Calculated properties

r2SCAN gives Mg3TiO5 [P63/mmc] a density of 3.57 g/cm³, an energy above competing phases of 212 meV/atom and a cohesive energy of 5.58 eV/atom. r2SCAN+U predicts that MnScThO5 [Pc] has a density of 7.00 g/cm³ and an energy above competing phases of 82 meV/atom. r2SCAN gives In2MoO3 [P3] a density of 6.21 g/cm³, an energy above competing phases of 93 meV/atom, a cohesive energy of 4.64 eV/atom and a states at Fermi level of 0.22 per eV per atom. r2SCAN+rVV10 predicts that Al2S3 [R3m] has a density of 2.56 g/cm³ and a cohesive energy of 4.58 eV/atom. In the lab, Al2S3 (P61) shows a cohesive energy of 4.59 eV per atom (heats of formation). In the lab, Al2S3 (wurtzite) shows a density of 2550 kg/m³, or 2.55 g/cm³. optB86b-vdW predicts that Mg2Si2Te3 [R-3m] has a density of 4.38 g/cm³, an energy above competing phases of 85 meV/atom and a states at Fermi level of 0.05 per eV per atom. r2SCAN predicts that Sc4Si3 [P-31m] has a density of 3.29 g/cm³, an energy above competing phases of 103 meV/atom, a cohesive energy of 5.03 eV/atom and a states at Fermi level of 0.51 per eV per atom. r2SCAN gives MgBe5N4 [R3m] a density of 2.88 g/cm³, an energy above competing phases of 62 meV/atom and a cohesive energy of 5.14 eV/atom. r2SCAN+rVV10 predicts that MgPNS2 [I41cd] has a density of 2.52 g/cm³, an energy above competing phases of 41 meV/atom and a cohesive energy of 4.20 eV/atom. r2SCAN+rVV10 gives BaCl2 [P63/mmc] a density of 4.21 g/cm³, an energy above competing phases of 93 meV/atom and a cohesive energy of 4.55 eV/atom. As measured, BaCl2 (Pnma) has a density of 3.856 g/cm³ (listed as specific gravity) and a cohesive energy of 1282 kJ/mol (298.15 K, enthalpy of atomisation at 298 K). r2SCAN gives GdLuY2RuBr5 [P1] a density of 5.67 g/cm³, an energy above competing phases of 30 meV/atom and a cohesive energy of 4.53 eV/atom. r2SCAN predicts that Dy2PdGeO6 [P-1] has a density of 8.42 g/cm³ and an energy above competing phases of 63 meV/atom. r2SCAN predicts that CuBO2 [I-42d] has a density of 5.51 g/cm³, an energy above competing phases of 232 meV/atom and a cohesive energy of 5.54 eV/atom. r2SCAN+rVV10 gives KGaSe2 [I-4m2] a density of 4.30 g/cm³, an energy above competing phases of 64 meV/atom and a cohesive energy of 3.41 eV/atom. r2SCAN+rVV10 gives Cs2OsBr6 [I4/mmm] a density of 5.20 g/cm³, an energy above competing phases of -87 meV/atom and a cohesive energy of 3.23 eV/atom. r2SCAN+rVV10 predicts that Ag2TaXeF11 [C2/c] has a density of 5.29 g/cm³, an energy above competing phases of 16 meV/atom and a cohesive energy of 3.69 eV/atom. r2SCAN+rVV10 gives GeTaS4 [P3m1] a density of 5.36 g/cm³, an energy above competing phases of 63 meV/atom, a cohesive energy of 4.86 eV/atom and a states at Fermi level of 0.30 per eV per atom. r2SCAN+U predicts that BaMnTaO5 [P-1] has a density of 7.44 g/cm³ and an energy above competing phases of 17 meV/atom. r2SCAN+rVV10 predicts that GeSi2Te5 [P21/c] has a density of 4.63 g/cm³, an energy above competing phases of 29 meV/atom and a cohesive energy of 3.33 eV/atom. r2SCAN+rVV10 predicts that Bi2S3 [R-3m] has a density of 6.52 g/cm³, an energy above competing phases of 33 meV/atom and a cohesive energy of 3.29 eV/atom. In the lab, Bi2S3 (Pnma) shows a density of 6.7 g/cm³ and a cohesive energy of 1393.7 kJ/mol, or 2.8889 eV per atom (298.15 K, enthalpy of atomisation at 298 K). r2SCAN predicts that Sc4B3Bi [Cmme] has a density of 5.05 g/cm³, an energy above competing phases of 54 meV/atom, a cohesive energy of 5.32 eV/atom and a states at Fermi level of 0.45 per eV per atom. r2SCAN predicts that Ni2Pt3 [P4132] has a density of 17.11 g/cm³, an energy above competing phases of 89 meV/atom, a cohesive energy of 5.31 eV/atom and a states at Fermi level of 1.06 per eV per atom. r2SCAN predicts that La12Ni6Sn [Im-3] has a density of 6.63 g/cm³, a cohesive energy of 4.44 eV/atom and a states at Fermi level of 1.092 per eV per atom. rev-vdW-DF2 predicts that (SCl3)(ICl4) [P21/c] has a density of 2.72 g/cm³. r2SCAN gives LaYB8 [P42/mnm] a density of 4.88 g/cm³, an energy above competing phases of 10 meV/atom, a cohesive energy of 6.39 eV/atom and a states at Fermi level of 0.10 per eV per atom. r2SCAN gives BaInAlSi [P21/c] a density of 4.69 g/cm³, an energy above competing phases of 58 meV/atom, a cohesive energy of 3.59 eV/atom and a states at Fermi level of 0.03 per eV per atom. r2SCAN+rVV10 predicts that Cu5AgP2 [P31m] has a density of 7.75 g/cm³, an energy above competing phases of 94 meV/atom, a cohesive energy of 3.86 eV/atom and a states at Fermi level of 0.21 per eV per atom. r2SCAN+rVV10 predicts that TiO(NO3)2 [Cmc21] has a density of 2.60 g/cm³, an energy above competing phases of 66 meV/atom and a cohesive energy of 4.57 eV/atom. r2SCAN+rVV10 predicts that YIF8 [I-4m2] has a density of 4.69 g/cm³, an energy above competing phases of 169 meV/atom and a cohesive energy of 3.97 eV/atom. r2SCAN+rVV10 predicts that Sr3RuSb3 [P1] has a density of 5.55 g/cm³, an energy above competing phases of 76 meV/atom, a cohesive energy of 3.92 eV/atom and a states at Fermi level of 0.25 per eV per atom. r2SCAN predicts that Sc6Si [C2/m] has a density of 3.04 g/cm³, an energy above competing phases of 62 meV/atom, a cohesive energy of 4.37 eV/atom and a states at Fermi level of 0.79 per eV per atom. r2SCAN+U gives SrFeVO5 [C2/c] a density of 4.36 g/cm³ and an energy above competing phases of 31 meV/atom. r2SCAN gives Ti3Pt4Sb4 [I-42m] a density of 9.98 g/cm³, an energy above competing phases of -138 meV/atom and a cohesive energy of 5.13 eV/atom.